DFT results

α-quartz germanium dioxide, hafnium diffusing interstitially, path: the lowest for long-range travel along one line, charge +4 by DFT-r2SCAN (remark: a rival form or path lies close; not checked against measurements) => migration energy Em at ΔV/V0 = -1.5% (hydrostatic) 1.080 eV, migration energy Em at ΔV/V0 = +1.5% (hydrostatic) 1.033 eV, migration energy at -2% biaxial strain in the (001) plane 1.171 eV, migration energy at +2% biaxial strain in the (001) plane 0.913 eV, migration energy at -1% strain under uniaxial stress along [100], most favorable orientation 1.058 eV, migration energy at +1% strain under uniaxial stress along [100], most favorable orientation 1.020 eV
CuAu-type InGaAs₂, antimony substituting for gallium, ordered alloy, ground-state structure in each charge state by DFT-HSE06 (remark: not checked against measurements) => formation energy change ΔE_form at the VBM for defect charge +1 and a -1.5% hydrostatic change in cell volume 120 meV, formation energy change ΔE_form at the VBM for defect charge +1 and a +1.5% hydrostatic change in cell volume -117 meV, strain-induced shift in formation energy under -2% in-plane biaxial strain on (001), q = +1, EF = E_VBM 255 meV, formation enthalpy change of the defect in charge state +1 with uniaxial loading along the tetragonal-cell [100] direction to -1% strain, Fermi energy at the valence-band edge 89 meV, formation enthalpy change of the defect in charge state +1 with uniaxial loading along the tetragonal-cell [100] direction to +1% strain, Fermi energy at the valence-band edge -42 meV
the reaction Si2Cl6* → SiCl2SiCl3* + Cl* on Co/Si-terminated CoSi(100) precovered with 6.8 Cl per nm², 1.17 nm² cell by r²SCAN+rVV10//rev-vdW-DF2 (remark: the same calculation in rev-vdW-DF2 missed its lab check on clean surfaces' barriers; the slab's lower magnetic state isn't used; it binds differently on the clean surface) => ΔEa,app (covered − clean), with gas-phase reference states 3.57 eV
wet-etch cleavage of the Ge–O bond of Ge(GeH₃)₂(OH)–OGeH₃ (Ge native-oxide cluster model) by HCl(aq), 3 additional explicit water molecules, 1 M preassociated etchant, associative pathway by ωB97M-V/SMD//B3LYP-D4 (remark: this method missed its lab check; in ωB97M-V/SMD it lies below a neighboring minimum, so is no barrier from that side) => Gibbs free energy change ΔG on going from the separated reactants to the second TS (Ge–O scission) at 25 °C 1.5 kJ mol⁻¹
N vacancy plus F close to the interface between SiO₂ and a polar face of GaN, 3.9 Å deep in GaN, interface 1, Ga-face (0001) GaN/SiO₂ by DFT-HSE06 (remark: one site in one model; shallow levels aren't counted) => lowest-energy charge state with the Fermi level at the GaN valence band edge 2 e, favored charge state under n-type-limit conditions, EF = EC of GaN 0.00 e
hydroxylated monoclinic ZrO2(-111), with 2.3 terminal OH, 2.3 bridging OH and 2.3 H2O per nm², C atom (in C9H24HfN3; bonded to 3 H and C; one of 3 alike) of the adsorbed product of the step O-H* + Hf(NEtMe)4 → O-Hf(NEtMe)3* + HNEtMe, coverage 0.75 per nm² by PBEsol ΔSCF on r²SCAN+rVV10 geometries (remark: not checked against measurements; the product may have lower forms) => shift in C 1s binding energy from that of C bonded to 3 H and another C in tetrakis(ethylmethylamino)hafnium vapour -0.59 eV
[Y(C₂H₇O₇P₂)(H₂O)₆]²⁺ in aqueous solution, square antiprismatic, singlet, ligand bound by 2 phosphoryl O, protonated at alcohol O and phosphoryl O ×3; ligand, in any protonation state: 1-hydroxyethane-1,1-diphosphonate by B3LYP-D4/C-PCM with no outer waters => shortest Y–O(phosphoryl) bond length 2.276 Å, longest yttrium–phosphoryl O bond length 2.341 Å, min. Y–water bond length 2.418 Å, longest Y–OH2 bond length 2.426 Å
In-Zn-O in the amorphous phase (In:Zn at. ratio 2:1), O atom (bonded to 2 In and 1 Zn; to 3 In and 1 Zn without the defect; 2.86 Å from the defect) at interstitial H (charge -1; as H on metal; nearest metals In at 1.8 Å, In at 1.9 Å, Zn at 2.9 Å, In at 3.0 Å and In at 3.2 Å) by DFT-r2SCAN (remark: such values missed their lab check; a learned potential made the glass; usually not the lowest form at this charge) => C_Q (e²qQ/h) of ¹⁷O 3.66 MHz, η (EFG) 0.72
amorphous SiO₂ with Si-CH₃ at a density of 4.1 nm⁻², one impact of a neutral 25 eV Ar atom, normal incidence, aimed at a point 0.1 Å from the middle of the widest gap between the top atoms, trajectory passing 1.83 Å from an O atom 1.7 Å below the top and 1.53 Å from an O atom 2.5 Å below the top, slab at 0 K, depth measured down from the host's highest atom, negative above it by r²SCAN molecular dynamics (remark: one trajectory, not a mean; a learned potential made the glass) => projectile–nearest-atom separation at 1.2 fs 3.34 Å, projectile–nearest-atom separation at 7.1 fs 2.93 Å, projectile–nearest-atom separation at 13 fs 2.62 Å, projectile–nearest-atom separation at 19 fs 2.39 Å, projectile–nearest-atom separation at 25.2 fs 2.11 Å, projectile–nearest-atom separation at 31.7 fs 2.02 Å
sphalerite (zinc sulfide), nitrogen substituting for sulfur, M_tot = 1 μ_B at q = +2, M_tot = 0 μ_B at q = +1 by DFT-r2SCAN (remark: it has rearranged away from the named sites; one charge would lose its carrier to a band; from an extrapolated curve; such barriers missed their lab check, and real ones can be far lower) => Marcus-theory energy barrier to electron capture, initial charge +2 1.75 eV, classical hole-capture energy barrier from the crossing of the configuration-coordinate curves, initial charge +1 0.47 eV, hole capture barrier from Marcus theory (initial charge state +1) 0.40 eV
silver (Ag) (Fm-3m, cubic), Mo_Ag at the 1/2⟨110⟩ edge dislocation, slip vector 1/2⟨110⟩ on (111), line sense along ⟨112⟩, one defect per 9.9 Å of dislocation length by r²SCAN on PBEsol geometries (remark: this method missed its lab check; only the best place tried, as it's hardly bound or is repelled) => binding energy to the dislocation (positive = attractive) -0.06 eV
Al diffusion along the coincidence interface of Ir(111) with N-terminated TiN(111), matched at 16:13 surface cells, rotated by 13.9°, TiN strained by 0.8% and 0.8% by DFT-PBEsol (remark: the same calculation in r2SCAN missed its lab check; an idealized interface) => diffusion barrier of the Al_IrV_Ir pair along [-101] 2.52 eV, diffusion barrier of the Al_IrV_Ir pair along [1-21] 2.52 eV, Al interstitial(cy) migration barrier along [-101] 1.60 eV, Al interstitial(cy) migration barrier along [1-21] 1.60 eV